{"compound": "Cd1 Mg5 Te6", "space_group": "C2", "method": "DFT (PBE)", "remark": "doubtful: it includes the strain energy of another functional's geometry", "formation energy [eV/atom]": -0.7}